1. Pt2IrRh5 [I4/mmm]: DFT (r2SCAN) average interband ε₂ between 800 and 2500 nm 84
2. ZnPd5 [Cmmm]: DFT (r2SCAN) average interband ε₂ between 800 and 2500 nm 50
3. Y3RhPt2InGe2 [Amm2]: DFT (r2SCAN) average interband ε₂ between 800 and 2500 nm 19
4. MoNbSi [Pnma]: DFT (r2SCAN) average interband ε₂ between 800 and 2500 nm 42
5. AlFe4Ti3 [P4/mmm]: DFT (r2SCAN) average interband ε₂ between 800 and 2500 nm 14
6. Ir2ZrScLa [I-4m2]: DFT (r2SCAN) average interband ε₂ between 800 and 2500 nm 33
7. Ir2RuLa6Br3 [C2/m]: r2SCAN+rVV10 average interband ε₂ between 800 and 2500 nm 13
8. Ni4Al3Si [P4/mmm]: DFT (r2SCAN) average interband ε₂ between 800 and 2500 nm 9.9